Simulation summary

Si2GeC (space group P-4m2) was studied in DFT-PBE (remark: doubtful: the cell and its end members may not have kept one structure), where its formation energy referenced to the F-43m phases of SiGe and SiC equals 426.6 meV per atom.